DFT results

bare Mo(110) slab, reaction Si(OH)(OtBu)3 → Si(OH)(OtBu)2* + OtBu* (Si(OH)(OtBu)3 = tris(tert-butoxy)(hydroxy)silane), 1.12 nm² cell, gas at 10 Pa; transition-state theory on optB88-vdW//r2SCAN+rVV10 (remark: r2SCAN+rVV10 missed its lab check on sticking probabilities; crowded by its periodic images; with estimated vibrations); log10 kr (reverse reaction, kr in s⁻¹) at 250 °C -1.4; log10 of the fraction of impinging molecules that react at 250 °C 0.0
amorphous HfO2 film surface with an areal OH density of 6.7/nm², reaction [C5H9O2]* + HfCp(NMe2)3 → NMe2* + [C5H9O2]Hf(C5H5)(NMe2)2* (HfCp(NMe2)3 = (cyclopentadienyl)tris(dimethylamido)hafnium) at a full inhibitor layer of pivalic acid (bound by tBuCOOH + OH* → C5H9O2* + H2O; 3.3 per nm²), less one molecule per cell,, 1.19 nm² cell, gas at 10 Pa; transition-state theory on ωB97M-V//r2SCAN+rVV10 (remark: not checked against measurements; a product has no bond to the surface, and might desorb; an unconfirmed saddle; one patch of a glass that a learned potential made; with estimated vibrations); log10 kr (reverse reaction, kr in s⁻¹) at 250 °C -2.5
a-Si3N4 with an areal density of 4.3 per nm² for NH2 and 4.3 per nm² for NH, reaction NH2* + FC6H4NH2 → C6H5FN* + NH3, 1.16 nm² cell, gas at 10 Pa; transition-state theory on HSE06-D3(BJ)//r2SCAN+rVV10 (remark: r2SCAN+rVV10 missed its lab check on sticking probabilities; its edge-sharing tetrahedra may be unusually reactive; one patch of a glass that a learned potential made; the slab has a lower form; with estimated vibrations); log10 kr (reverse reaction, kr in s⁻¹) at 250 °C -3.6; log10 of the fraction of impinging molecules that react at 250 °C -14.1
amorphous TiO2 with 4.1 OH per nm², reaction O-H* + Hf(NMe2)4 → O-Hf(NMe2)3* + HNMe2 (Hf(NMe2)4 = tetrakis(dimethylamido)hafnium), 1.46 nm² cell, gas at 10 Pa; transition-state theory on optB88-vdW//r2SCAN+rVV10 (remark: r2SCAN+rVV10 missed its lab check on sticking probabilities; one patch of a glass that a learned potential made); log10 kr (reverse reaction, kr in s⁻¹) at 250 °C 3.4; log10 of the fraction of impinging molecules that react at 250 °C 0.0
bare W(110) slab, reaction Hf(NMe2)4 → C8H23HfN4* + H* (by C-H scission; Hf(NMe2)4 = tetrakis(dimethylamido)hafnium) at a full inhibitor layer of 1-hexyne (bound by BuCCH → C6H9* + ½ H2; 5.4 per nm²), less one molecule per cell,, 1.48 nm² cell, gas at 10 Pa; transition-state theory on r2SCAN+rVV10 (remark: not checked against measurements; a product has no bond to the surface, and might desorb; with estimated vibrations); log10 kr (reverse reaction, kr in s⁻¹) at 250 °C 4.3
amorphous Al2O3 with 7.2 OH per nm², reaction O-H* + Zr(NMe2)4 → O-Zr(NMe2)3* + HNMe2 (Zr(NMe2)4 = tetrakis(dimethylamido)zirconium), 1.11 nm² cell, gas at 10 Pa; transition-state theory on HSE06-D3(BJ)//r2SCAN+rVV10 (remark: r2SCAN+rVV10 missed its lab check on sticking probabilities; crowded by its periodic images; one patch of a glass that a learned potential made; the slab has a lower form); log10 kr (reverse reaction, kr in s⁻¹) at 250 °C 4.9; log10 of the fraction of impinging molecules that react at 250 °C 0.0
pristine TiN(100), reaction [C5H7O2]* + TiCl4 → Cl* + [C5H7O2]TiCl3* at a full inhibitor layer of acetylacetone (enol) (bound by Hacac → C5H7O2* + ½ H2; 3.4 per nm²), 1.78 nm² cell, gas at 10 Pa; transition-state theory on r2SCAN+rVV10 (remark: not checked against measurements; from a constrained structure, not a true saddle; in the adsorbed product the ligand only bridges to the surface; other bonds change too; the top may be a constrained point on the way into the layer; with estimated vibrations); log10 kr (reverse reaction, kr in s⁻¹) at 250 °C -0.6
hydroxylated ZrO2(-111) in the monoclinic phase, with 4.5 bridging OH/nm², reaction O-H* + HfCpCl3 → O-HfCl3* + CpH (HfCpCl3 = trichloro(cyclopentadienyl)hafnium), 1.33 nm² cell, gas at 10 Pa; transition-state theory on ωB97M-V//r2SCAN+rVV10 (remark: r2SCAN+rVV10 missed its lab check on sticking probabilities; a higher saddle may lie on the way); log10 kr (reverse reaction, kr in s⁻¹) at 250 °C 7.8; log10 of the fraction of impinging molecules that react at 250 °C 0.0
bare Ru(0001) slab, reaction MoCl5 → MoCl5* (between the inhibitors) at a full inhibitor layer of butanethiol (bound by BuSH → C4H9S* + ½ H2; 5.7 per nm²), less one molecule per cell,, 1.57 nm² cell, gas at 10 Pa; transition-state theory on optB88-vdW//r2SCAN+rVV10 (remark: not checked against measurements; from a constrained structure, not a true saddle; the inhibitors move aside, over an unknown barrier; the top may be a constrained point on the way into the layer; with estimated vibrations); log10 kr (reverse reaction, kr in s⁻¹) at 400 °C 2.7; log10 of the fraction of impinging molecules that react at 400 °C 0.0
bare cubic TaN(100), distorted, reaction HfI4 → HfI3* + I*, 1.54 nm² cell, gas at 10 Pa; transition-state theory on rev-vdW-DF2//r2SCAN+rVV10 (remark: this method missed its lab check on sticking probabilities; its electronic state is in doubt; the ideal slab's distortion is peculiar to this cell; the product is barely a minimum); log10 kr (reverse reaction, kr in s⁻¹) at 250 °C 12.0
methylated amorphous SiO2 (a model of SiOCH), with 2.8 Si-CH3 and 1.4 OH per nm², reaction O-H* + Ru(acac)3 → O-Ru(acac)2* + Hacac (Ru(acac)3 = tris(acetylacetonato)ruthenium) at a full inhibitor layer of bis(dimethylamino)dimethylsilane (bound by SiMe2(NMe2)2 + H* → SiC4H12N* + C2H7N; 0.7 per nm²), 1.45 nm² cell, gas at 10 Pa; transition-state theory on rev-vdW-DF2//r2SCAN+rVV10 (remark: not checked against measurements; one patch of a glass that a learned potential made; the slab may have a lower form; with estimated vibrations); log10 kr (reverse reaction, kr in s⁻¹) at 250 °C 8.3; log10 of the fraction of impinging molecules that react at 250 °C -24.9
Cu2O(100) with 5.6 bridging OH per nm² (a model of copper's native oxide), reaction O-H* + HfCpCl3 → O-Hf(C5H5)Cl2* + HCl (HfCpCl3 = trichloro(cyclopentadienyl)hafnium), 1.43 nm² cell, gas at 10 Pa; transition-state theory on HSE06-D3(BJ)//r2SCAN+rVV10 (remark: r2SCAN+rVV10 missed its lab check on sticking probabilities); log10 kr (reverse reaction, kr in s⁻¹) at 250 °C 9.7; log10 of the fraction of impinging molecules that react at 250 °C 0.0
amorphous Ta2O5 film surface with an areal OH density of 4.7/nm², reaction O-H* + Hf(NMe2)4 → O-Hf(NMe2)3* + HNMe2 (Hf(NMe2)4 = tetrakis(dimethylamido)hafnium) at a full inhibitor layer of trimethoxy(propyl)silane (bound by Si(nPr)(OMe)3 + H* → SiC5H13O2* + CH4O; 1.6 per nm²), 1.27 nm² cell, gas at 10 Pa; transition-state theory on r2SCAN+rVV10 (remark: not checked against measurements; one patch of a glass that a learned potential made; other bonds change too; the slab has a lower form; with estimated vibrations); log10 kr (reverse reaction, kr in s⁻¹) at 250 °C 7.5; log10 of the fraction of impinging molecules that react at 250 °C 0.0